Computed values

Crystal & Space group & Functional & Longitudinal wave speed cL in a polycrystal [km/s] & vt (polycrystal) [km/s] & Elastic-constant Debye temperature TD [K] \\
\hline
Na2PbGeTeSe3 & Cm & DFT-PBEsol & 2.564 & 1.084 & 123.3 \\
SnSiGe₅C & Cm, monoclinic & DFT-PBEsol & 5.159 & 2.988 & 361.3 \\